* otherwise H-covered Si(001) with a (2×1) reconstruction, reaction SiH3CH3(g) → SiH3* + CH3* (dissociative adsorption) at neighbouring atoms of two dimers in one row (bare Si and bare Si), 2.36 nm² simulation cell: HSE06-D3(BJ)//r2SCAN+rVV10 (remark: not checked against measurements) binding energy before reaction (negative if bound) -0.44 eV, reaction energy with the separated reactants as the zero of energy, to the product -2.67 eV
* OH-terminated α-quartz SiO2(0001) (geminal silanols, 9.7 OH/nm²), etch step (*O)2SiF2 + PF3(g) → (*O)SiF3 + *OPF2 (PF3 breaking the Si-O back bond), lateral cell size: 1.44 nm²: RPBE//r2SCAN+rVV10 (remark: not checked against measurements) binding energy of the reactant to the surface (negative if bound) 0.10 eV, product energy minus the sum of the isolated reactant energies 3.17 eV, reaction energy E_rxn of product formation at the best site located, referenced to infinitely separated reactants 2.36 eV